First-principles data

Calculations on MoPt3Se6Te2 [Pmm2, #25] (lattice fixed to that of W3MoSe6Te2) with r2SCAN+D3(BJ) yield a density of states within about 0.4 eV of the Fermi energy of 0.536 states/eV per atom.

Calculations on Sn4Ru6Pd [P3m1, #156] (P = 3 GPa) with r2SCAN yield a density of states within about 0.4 eV of the Fermi energy of 0.698 states/eV per atom, a spin polarization P close to the Fermi level of -10.61 % and a max. atomic spin moment ms of 1.495 μ_B.

Calculations on GaMo4Te4Se4 [F-43m, #216] with r2SCAN yield a density of states within about 0.4 eV of the Fermi energy of 0.515 states/eV per atom, a spin polarization P close to the Fermi level of -23.36 % and a max. atomic spin moment ms of 0.223 μ_B.

Calculations on V2Mo3ZrN6 [P3m1, #156] with LDA yield a density of states within about 0.4 eV of the Fermi energy of 0.452 states/eV per atom.

With PBEsol, we obtain for CuCo7Nb3Ti [R3m, #160] (-4.5% strain applied along the [11-20] axis) a density of states within about 0.4 eV of the Fermi energy of 1.428 states/eV per atom, a strain energy Es of 28.85 meV/atom and an applied uniaxial stress (σ > 0 for tension) of -16.56 GPa.

Calculations on ZrTaCSn [P3m1] with r2SCAN yield a density of states within about 0.4 eV of the Fermi energy of 0.437 states/eV per atom.

Calculations on TaHf4S9Te [P3m1, #156] with rev-vdW-DF2 yield a density of states within about 0.4 eV of the Fermi energy of 0.274 states/eV per atom.

With r2SCAN, we obtain for Cu2Ag3F7 [I4/mmm, #139] (P = 16 GPa) a density of states within about 0.4 eV of the Fermi energy of 0.276 states/eV per atom.

With HSE06, we obtain for LaCdSrBaTe4 [P2/m, #10] (remark: doubtful: the average over energy may be far from the value at the Fermi level itself, and can even change the other way) a density of states within about 0.4 eV of the Fermi energy of 0.400 states/eV per atom.

With vdW-DF-C09, we obtain for MnIr4 [C2/m, #12] (P = 2 GPa) a density of states within about 0.4 eV of the Fermi energy of 0.944 states/eV per atom and a max. atomic spin moment ms of 2.025 μ_B.

Calculations on GaCo9Sc2 [P4/mmm, #123] with PBEsol+SOC yield a density of states within about 0.4 eV of the Fermi energy of 1.410 states/eV per atom, a max. atomic spin moment ms of 1.556 μ_B and a magnitude of the largest atomic orbital magnetic moment of 0.105 μ_B.

Calculations on AuCuBa2As2 [C2/m, #12] (+1.5% [010]/[100] shear strain) with PBEsol yield a density of states within about 0.4 eV of the Fermi energy of 0.187 states/eV per atom, a strain energy Es of 0.622 meV/atom and a τ_shear of 0.520 GPa.

With TM, we obtain for PtFeBaP2 [F222, #22] (-1.5% strain applied along the [110] axis) a density of states within about 0.4 eV of the Fermi energy of 0.641 states/eV per atom and a max. atomic spin moment ms of 1.720 μ_B.

Calculations on Cu4CoCaO6 [Pmm2, #25] with PBEsol+SOC yield a density of states within about 0.4 eV of the Fermi energy of 0.551 states/eV per atom, a max. atomic spin moment ms of 2.356 μ_B and a magnitude of the largest atomic orbital magnetic moment of 0.161 μ_B.

Calculations on MgPt2Zr [P42/mmc, #131] with r2SCAN+SOC yield a density of states within about 0.4 eV of the Fermi energy of 0.571 states/eV per atom.

With HSE06, we obtain for NbPdSi [Pnma] (+2% biaxial strain in the (001) plane, other dimensions held) a density of states within about 0.4 eV of the Fermi energy of 0.425 states/eV per atom, a strain energy Es of 16.56 meV/atom and a mean in-plane stress σ∥ (positive = tensile) of 8.514 GPa.

Calculations on Ti10B5CSi4 [Pm, #6] with HSE06 yield a density of states within about 0.4 eV of the Fermi energy of 0.332 states/eV per atom.

Calculations on ordered Y2Si0.5Ge0.5Te [Imma, #74] (62% unlike-species pairs, Imma ordering) with PBEsol yield a density of states within about 0.4 eV of the Fermi energy of 0.301 states/eV per atom and a relative energy vs. P2/m ordering of 36.14 meV/atom.

Calculations on 4Hc-tantalum diselenide (biaxially strained by +0.5% in the (0001) plane) with r2SCAN yield a density of states within about 0.4 eV of the Fermi energy of 0.641 states/eV per atom.

Calculations on AuNiCr2 [P4/mmm, #123] with rev-vdW-DF2 yield a density of states within about 0.4 eV of the Fermi energy of 1.068 states/eV per atom and a max. atomic spin moment ms of 2.100 μ_B.

With HISS, we obtain for Al9NiRu2Ti4 [P4mm, #99] (+3% strain applied along the [001] axis) a density of states within about 0.4 eV of the Fermi energy of 0.452 states/eV per atom, a strain energy Es of 5.370 meV/atom and an applied uniaxial stress (σ > 0 for tension) of 4.087 GPa.

With HSE06, we obtain for WHfSi2C4 [P3m1, #156] (40% unlike-species pairs, P3m1 ordering) a density of states within about 0.4 eV of the Fermi energy of 0.231 states/eV per atom.

Calculations on Cu2CdO3 [Pmmn, #59] (lattice fixed to that of SrCu2O3) with LDA yield a density of states within about 0.4 eV of the Fermi energy of 0.352 states/eV per atom.

With BEEF-vdW, we obtain for Rh6CuNiAl4 [I4/mmm] (+2.4% biaxial strain in the (001) plane) a density of states within about 0.4 eV of the Fermi energy of 0.652 states/eV per atom, a spin polarization P close to the Fermi level of -23.76 % and a max. atomic spin moment ms of 0.826 μ_B.

With PBEsol, we obtain for Cd7S5SeTe [R3m, #160] (P = 6 GPa) a density of states within about 0.4 eV of the Fermi energy of 0.130 states/eV per atom.

With optPBE-vdW, we obtain for NpZn3 [Pm-3m] (remark: not the ground state) a density of states within about 0.4 eV of the Fermi energy of 2.062 states/eV per atom and a max. atomic spin moment ms of 3.965 μ_B.

Calculations on ZrTa6C7 [C2/m] (+3% biaxial strain in the (001) plane, other dimensions held) with PBEsol yield a density of states within about 0.4 eV of the Fermi energy of 0.317 states/eV per atom, a strain energy Es of 45.70 meV/atom and a mean in-plane stress σ∥ (positive = tensile) of 20.44 GPa.

Calculations on Pd2Cu13 [P-1] with r2SCAN yield a density of states within about 0.4 eV of the Fermi energy of 0.309 states/eV per atom.

With WC, we obtain for Ni2MgTe3 [P6322, #182] (biaxially strained by -1.6% in the (0001) plane) a density of states within about 0.4 eV of the Fermi energy of 0.642 states/eV per atom.

With MS1, we obtain for Al6Ni5 [Immm, #71] (remark: doubtful: the average over energy may be far from the value at the Fermi level itself, and can even change the other way) a density of states within about 0.4 eV of the Fermi energy of 0.394 states/eV per atom.

Calculations on Al4OsLa [Pmma, #51] (biaxially strained by +1.2% in the (010) plane) with BEEF-vdW yield a density of states within about 0.4 eV of the Fermi energy of 0.427 states/eV per atom and a mean in-plane stress σ∥ (positive = tensile) of 1.691 GPa.

With PBEsol, we obtain for AlPtSr [P213, #198] (lattice fixed to that of SrPtGa) a density of states within about 0.4 eV of the Fermi energy of 0.508 states/eV per atom.